Calculated properties

interstitial Ni in amorphous MgSiO<sub>3</sub>, lowest-energy site per supercell, averaged over supercells; HSE06 on r2SCAN geometries (remark: not checked against measurements; a learned potential made the glass); (+2/+1) charge transition level above the VBM: 2.54 eV; (+1/-1) charge transition level above the VBM: 4.27 eV
4H-carborundum, nearest-neighbor Si<sub>C</sub>–H<sub>i</sub> pair, C k-site, spin moment 1 μB at q = 0, 0 μB at q = -1, not the ground-state structure at q = 0 but a metastable one; DFT-HSE06 (remark: one charge is never the lowest (negative U); such energies were too low in their lab check); vertical optical emission energy, conduction band to defect, charge 0 before capture: 1.31 eV; optical ionization energy (vertical) for electron detrapping from charge -1: 1.97 eV; vertical emission energy for radiative capture of a hole by the defect in charge state -1: 1.17 eV; E<sub>opt</sub> (vertical), hole photoionization to the valence band from charge 0: 1.83 eV
aqueous [WO2F3(OH)]³⁻, distorted octahedral, doublet; ωB97M-V/SMD//B3LYP-D4 with no outer waters; smallest WBI between W and a bonded F atom: 0.34; largest WBI among the W–F bonds: 0.41; smallest W–O(oxo) WBI: 1.30; largest Wiberg bond order between W and an oxo ligand: 1.41; WBI of the W–O(hydroxide) bond: 0.59
gaseous SrBr, name: strontium monobromide; G0W0@ωB97X-D3(BJ)//ωB97X-D3(BJ) (remark: not checked against measurements); negative of the energy of occupied level 1 relative to vacuum, counted from the highest, degenerate levels grouped: 5.8 eV; negative of the energy of occupied level 2 relative to vacuum, counted from the highest, degenerate levels grouped: 9.7 eV; negative of the energy of occupied level 3 relative to vacuum, counted from the highest, degenerate levels grouped: 10.3 eV; negative of the energy of occupied level 4 relative to vacuum, counted from the highest, degenerate levels grouped: 22.2 eV
ordered Ga<sub>0.75</sub>Al<sub>0.25</sub>P (P-43m), Zn<sub>Al</sub>, alloy with ordered site occupancies; DD-RSH-CAM + a hydrogenic model with r2SCAN's band mass (remark: this method missed its lab check); (0/-1) charge transition level above the VBM: 0.08 eV; (0/-1) charge transition level below the CBM: 2.30 eV
(10-10) surface of GaN with one NH<sub>2</sub> group bonded to each outermost gallium and one hydrogen atom to each outermost nitrogen, band of the antisymmetric Si-C stretch of CH3 bonded to Si (mixed with the rock of CH3 bonded to Si; 2 modes per cell) at the reacting site after the step N-H* + SiMe3(NMe2) → N-SiMe3* + HNMe2, computational cell 1.0 nm² in area; DFT-PBEsol (remark: not checked against measurements; another conformer than in r2SCAN+rVV10; the product may have lower forms; rough, from few k-points); in-plane IR intensity per cell (x + y): 13 km/mol
alpha-aluminum(III) oxide, nearest-neighbor Hf<sub>Al</sub>–v<sub>Al</sub> pair, charge -1, spin 1/2, about C1 symmetry, nucleus: Hf with 6 O at 1.89 to 2.23 Å, part of the defect, 7.06 Å from the atom with the most spin; PBEsol on HSE06 geometries; net unpaired spin inside the atomic Voronoi polyhedron: 0.000 electrons
niobium trialuminide (I4/mmm), vacancy-mediated Ca diffusion, Al-site substitutional–vacancy pair, vacancy also on the Al site; optB86b-vdW on r2SCAN geometries (remark: the same calculation in r2SCAN missed its lab check); activation energy of diffusion at a fixed vacancy concentration: 1.29 eV